At the DFT-r2SCAN level, Y5AlGe2 (I4/mcm) shows a quadrupole coupling size (Ge) of 22.1 MHz and a highest NQR line (Ge) of 3.50 MHz.
According to DFT-r2SCAN, CsF<sub>6</sub>LaTl<sub>2</sub> (R3, No. 146) has a quadrupole coupling size (La) of 22.6 MHz and a highest NQR line (La) of 4.85 MHz.
According to r²SCAN shifted to the HSE06 gap, BaO<sub>6</sub>TaV (P3, No. 143) has a refractive index at 589 nm (across c) of 2.20 and a refractive index at 589 nm (along c) of 1.99.
According to r²SCAN+rVV10, Au2BiSb2 (R-3m) has a unscreened plasma energy of free electrons of 5.63 eV, a least unscreened plasma energy over polarisations of 5.33 eV, a lowest plasmon of 11.48 eV, a plasmonic quality −ε1/ε2 at 633 nm of 0.34, a sunlight absorbed by an opaque piece of 33 % and a daylight through a 10 nm film of 21 %.
At the DFT-r2SCAN level, Cd<sub>3</sub>Dy (Cmcm, No. 63) (remark: metallic, and in good metals electrons carry most of the heat) shows a bulk over shear modulus of 2.44, a longitudinal sound speed of 3.33 km/s, a transverse sound speed of 1.71 km/s, a mean sound speed of 1.92 km/s, a Debye temperature of 200 K and a minimum lattice thermal conductivity of 0.46 W/(m K).
At the DFT-r2SCAN level, B<sub>2</sub>Ni<sub>2</sub>Zr (I4/mmm, No. 139) shows a nearest neighbours (B–B) of 1.79 Å, a nearest neighbours (Ni–B) of 2.15 Å and a nearest neighbours (Zr–B) of 2.59 Å.
According to DFT-r2SCAN, La3(BO3)S3 (P-1) has a mean electron mass of 0.77 m_e.
At the r²SCAN shifted to the HSE06 gap level, Ag2Cd(CO3)2 (R-3) shows a refractive index at long wavelengths of 1.82, an electronic permittivity of 3.32, a refractive index at 589 nm of 1.85, a birefringence at long wavelengths of 0.188, a birefringence at 589 nm of 0.203 and a Abbe number of 39.
At the DFT-r2SCAN level, Mg<sub>3</sub>Ru (Pmmn, No. 59) shows an elastic constant (C44) of 16.9 GPa, an elastic constant (C55) of 52.1 GPa and an elastic constant (C66) of 34.6 GPa.
According to DFT-r2SCAN, Mg<sub>2</sub>Pd<sub>8</sub>Ta (C2/m, No. 12) has a volume of 15.3 Å³/atom.
At the r²SCAN+rVV10 level, Pt(NH3)2(NO2)2 (C2/m) shows a distance to the next valence band of 0.16 eV.
According to DFT-r2SCAN, NbNiPtRu (Pmmm, No. 47) has an electrons per atom (filled shells, Pt 5d) of 8.8 and a band centre from the Fermi level (filled shells, Pt 5d) of -4.30 eV.
At the DFT-r2SCAN level, B<sub>4</sub>La<sub>2</sub>Rh<sub>5</sub> (Fmmm, No. 69) shows a states at the Fermi level per eV per atom of its element (La 5d) of 0.58, a states at the Fermi level per eV per atom of its element (La 4f) of 0.091, a states at the Fermi level per eV per atom of its element (Rh 4d) of 0.30 and a states at the Fermi level per eV per atom of its element (B 2p) of 0.16.
According to GW (G0W0@r²SCAN), CaF<sub>8</sub>HfLi<sub>2</sub> (I-4, No. 82) has a computed band gap of 12.02 eV.
At the r²SCAN+rVV10 level, Cl<sub>8</sub>EuPb<sub>3</sub> (R-3m, No. 166) shows a site moments (Eu) of 6.82 μB.
At the r²SCAN+rVV10 level, La<sub>2</sub>NiSe (Cmcm, No. 63) shows a mean Bader basin volume (La) of 24.2 Å³, a mean Bader basin volume (Ni) of 23.7 Å³ and a mean Bader basin volume (Se) of 31.2 Å³.
At the r²SCAN + spin-orbit coupling level, C<sub>20</sub>H<sub>12</sub>Cl<sub>4</sub>N<sub>2</sub>O<sub>2</sub> (P-1, No. 2) shows a r2SCAN gap with the coupling of 3.45 eV.
According to DFT-r2SCAN, Sr3Co2Ga3 (C2/m) has a mean Bader charge (Sr) of 1.30 e, a mean Bader charge (Co) of -0.60 e and a mean Bader charge (Ga) of -0.90 e.
According to DFT-r2SCAN, AuNi<sub>4</sub>Sc (F-43m, No. 216) has a mean field temperature of 190 K, a Curie Weiss temperature of 190 K and a magnon bandwidth of 511 meV.
At the DFT-r2SCAN level, Ba<sub>2</sub>Ga<sub>4</sub>Ge<sub>3</sub>In (P-4m2, No. 115) (remark: metallic, and in good metals electrons carry most of the heat) shows a bulk over shear modulus of 2.34, a longitudinal sound speed of 3.64 km/s, a transverse sound speed of 1.90 km/s, a mean sound speed of 2.12 km/s, a Debye temperature of 219 K and a minimum lattice thermal conductivity of 0.50 W/(m K).
According to DFT-r2SCAN, AuRuY<sub>4</sub> (C2/c, No. 15) has a mean Bader basin volume (Y) of 20.5 Å³, a mean Bader basin volume (Ru) of 32.2 Å³ and a mean Bader basin volume (Au) of 42.5 Å³.
At the r²SCAN+rVV10 level, Y2Se3 (C2/c) shows an elastic constant (C44) of 45.6 GPa, an elastic constant (C55) of 35.7 GPa, an elastic constant (C66) of 25.9 GPa, an elastic constant (C15) of -8.6 GPa, an elastic constant (C25) of 15.4 GPa and an elastic constant (C35) of 1.8 GPa.
At the DFT-r2SCAN level, AgAsCa (P6<sub>3</sub>mc, No. 186) shows an electron mass (in the ab plane) of 0.046 m_e and an electron mass (along c) of 0.26 m_e.
According to DFT-r2SCAN, BiF<sub>6</sub>RbZn (P-31c, No. 163) has an electron mass (in the ab plane) of 1.1 m_e and an electron mass (along c) of 1.4 m_e.